When Rb2PdS2 in Cmc21 is calculated with DFT (LDA) (remark: doubtful: it includes the strain energy of another functional's geometry), the energy of formation is -1.0 eV/atom.
We ran hybrid DFT (HSE06) on monoclinic RbNbP2O8 in C2/m and found that its energy of formation is -2.6 eV/atom.
When monoclinic CsScSe2 in C2/c is calculated with DFT (r2SCAN), the energy of formation is -1.7 eV/atom.
When tetragonal CrRhAu in P4/nmm is calculated with rMS-RPBEl (remark: not the ground state; doubtful: it includes the strain energy of another functional's geometry), the energy of formation is 0.1 eV/atom.
We ran DFT (r2SCAN) on monoclinic Be2ZnCd5S8 in C2 and found that its energy of formation is -0.9 eV/atom.
When orthorhombic Cr2C in Pnnm is calculated with DFT (PBEsol), the energy of formation is -0.2 eV/atom.
We ran SevenNet-0 (machine-learned potential) on MnCo3 in P63/mmc (remark: doubtful: it relaxed to a cell whose proportions differ from the given one's by over 8%) and found that its energy of formation is 0.0 eV/atom.
When Sr7Bi3O2 in I4/mmm is calculated with vdW-DF-C09, the energy of formation is -1.7 eV/atom.
We ran DFT (LDA) on monoclinic MoSeTe in Pm (remark: doubtful: it includes the strain energy of another functional's geometry) and found that its energy of formation is -0.4 eV/atom.
When rhombohedral BaSiO3 in R-3m is calculated with SevenNet-0 (machine-learned potential), the energy of formation is -2.7 eV/atom. Experimentally, BaSiO3 (P212121) has a formation enthalpy of -388.7 kcal/mol (298 K).
We ran DFT (r2SCAN) on CuAu6In2 in C2/m and found that its energy of formation is -0.1 eV/atom.
We ran DFT (r2SCAN) on tetragonal ZrNiGe2 in P4/nmm and found that its energy of formation is -0.6 eV/atom.
We ran hybrid DFT (HSE06) on TiPtNiZn in I-4m2 (remark: doubtful: it includes the strain energy of another functional's geometry) and found that its energy of formation is -0.7 eV/atom.
When tetragonal Pb4CdS4Te in I4/m is calculated with DFT (PBEsol), the energy of formation is -0.5 eV/atom.
We ran DFT (r2SCAN) on monoclinic Sc2Si2O7 in P2_1/c and found that its energy of formation is -3.5 eV/atom.
We ran AM05 on tetragonal Ba2Pt2Pd2P3 in I-4m2 (remark: doubtful: it includes the strain energy of another functional's geometry) and found that its energy of formation is -0.9 eV/atom.
When CdHgSe2 in I-42d is calculated with DFT (PBEsol), the energy of formation is -0.4 eV/atom.
When trigonal HgGe3C2 in P3m1 is calculated with DFT (PBEsol), the energy of formation is 0.9 eV/atom.
When hexagonal PuRu3B2 in P6/mmm is calculated with AM05, the energy of formation is -0.5 eV/atom.
When hexagonal TiMoP2 in P6_3/mmc is calculated with PET-OMat-S (machine-learned potential), the energy of formation is -0.9 eV/atom.
We ran BEEF-vdW on monoclinic W2ReS4Se2 in Cm (remark: doubtful: it includes the strain energy of another functional's geometry) and found that its energy of formation is -0.5 eV/atom.
When orthorhombic CaLu3Se4 in Cmmm is calculated with LDA+SOC (remark: doubtful: it includes the strain energy of another functional's geometry), the energy of formation is -1.8 eV/atom.
When monoclinic AlAu7 in P2/m is calculated with SevenNet-0 (machine-learned potential), the energy of formation is -0.1 eV/atom.
We ran SevenNet-0 (machine-learned potential) on hexagonal PtNi7 in P-6m2 and found that its energy of formation is 0.0 eV/atom.